Calculated properties

r²SCAN predicts that MnCo2Pt8 (C2/m) has a Co quadrupolar coupling constant C$_{Q}$ (absolute value) of 39.7 MHz and a max. NQR freq. (Co) of 8.34 MHz.
r²SCAN predicts that (NH$_{4}$)$_{2}$In$_{2}$B$_{2}$P$_{4}$O$_{16}$(OH)$_{2}$ (P$\bar{1}$, No. 2) has an In quadrupolar coupling constant C$_{Q}$ (absolute value) of 39.8 MHz, a max. NQR freq. (In) of 6.44 MHz, a B-site V$_{zz}$ of 0.25 ×10²¹ V/m², an EFG asymmetry parameter η at the B site of 0.71, a B quadrupolar coupling constant C$_{Q}$ (absolute value) of 0.240 MHz and a max. NQR freq. (B) of 0.130 MHz.
r²SCAN+U gives RbSrPuCl6 (P-31c) a Sr quadrupolar coupling constant C$_{Q}$ (absolute value) of 16.5 MHz, a max. NQR freq. (Sr) of 2.75 MHz, a Cl-site V$_{zz}$ of 3.27 ×10²¹ V/m², an EFG asymmetry parameter η at the Cl site of 0.91, a Cl quadrupolar coupling constant C$_{Q}$ (absolute value) of 6.47 MHz and a max. NQR freq. (Cl) of 3.65 MHz.
r²SCAN+rVV10 gives CuInHfTe$_{3}$ (P2$_{1}$/m, No. 11) an In quadrupolar coupling constant C$_{Q}$ (absolute value) of 71.8 MHz, a max. NQR freq. (In) of 12.0 MHz, a Hf-site V$_{zz}$ of -7.12 ×10²¹ V/m², an EFG asymmetry parameter η at the Hf site of 0.12, a Hf quadrupolar coupling constant C$_{Q}$ (absolute value) of 581 MHz and a max. NQR freq. (Hf) of 124 MHz.
r²SCAN predicts that Au$_{2}$PdAl (P4/mmm, No. 123) has an Al quadrupolar coupling constant C$_{Q}$ (absolute value) of 1.57 MHz and a max. NQR freq. (Al) of 0.472 MHz.
r²SCAN predicts that CsBC$_{3}$BrF$_{9}$ (P2$_{1}$3, No. 198) has a Br quadrupolar coupling constant C$_{Q}$ (absolute value) of 343 MHz and a max. NQR freq. (Br) of 172 MHz.
r²SCAN predicts that CsRb$_{2}$K(TeO$_{3}$)$_{2}$ (P321, No. 150) has a Rb quadrupolar coupling constant C$_{Q}$ (absolute value) of 8.14 MHz, a max. NQR freq. (Rb) of 4.07 MHz, a K-site V$_{zz}$ of -0.58 ×10²¹ V/m², an EFG asymmetry parameter η at the K site of 0.00, a K quadrupolar coupling constant C$_{Q}$ (absolute value) of 0.841 MHz and a max. NQR freq. (K) of 0.420 MHz.
r²SCAN+rVV10 gives Ra$_{4}$Fe$_{2}$S$_{4}$I$_{5}$ (I4/m, No. 87) a S quadrupolar coupling constant C$_{Q}$ (absolute value) of 7.90 MHz and a max. NQR freq. (S) of 3.96 MHz.
r²SCAN+rVV10 gives CrHfTe$_{4}$ (P2/m, No. 10) a Hf quadrupolar coupling constant C$_{Q}$ (absolute value) of 718 MHz and a max. NQR freq. (Hf) of 150 MHz.
r²SCAN gives RbCuZrS3 (Cmcm) a Cu quadrupolar coupling constant C$_{Q}$ (absolute value) of 4.14 MHz, a max. NQR freq. (Cu) of 2.13 MHz, a Zr-site V$_{zz}$ of 2.37 ×10²¹ V/m², an EFG asymmetry parameter η at the Zr site of 0.14, a Zr quadrupolar coupling constant C$_{Q}$ (absolute value) of 10.1 MHz and a max. NQR freq. (Zr) of 3.02 MHz.
r²SCAN gives Ca2GaN (Cmcm) a N quadrupolar coupling constant C$_{Q}$ (absolute value) of 0.398 MHz and a max. NQR freq. (N) of 0.315 MHz.
r²SCAN+rVV10 predicts that Mg(BC$_{4}$N$_{4}$)$_{2}$·2H$_{2}$O (I$\bar{4}$2d, No. 122) has a B quadrupolar coupling constant C$_{Q}$ (absolute value) of 0.146 MHz, a max. NQR freq. (B) of 0.081 MHz, an O-site V$_{zz}$ of -13.8 ×10²¹ V/m², an EFG asymmetry parameter η at the O site of 0.71, an O quadrupolar coupling constant C$_{Q}$ (absolute value) of 8.51 MHz and a max. NQR freq. (O) of 2.36 MHz.